Ca3FeRuO8 (space group #160) by PET-OMat-S (machine-learned potential) => lowest optical phonon at the zone centre (negative if imaginary) -164.9 cm⁻¹
Ru2CuAl4 (space group #139) by PET-OMat-S (machine-learned potential) => lowest optical phonon at the zone centre (negative if imaginary) 101.8 cm⁻¹
KScTe4 (space group #125) by r2SCAN => lowest optical phonon at the zone centre (negative if imaginary) 56.68 cm⁻¹
tetragonal CHN, at 1 gigapascals by PET-OMAD-S+D3(BJ) (machine-learned potential) => lowest optical phonon at the zone centre (negative if imaginary) 241.5 cm⁻¹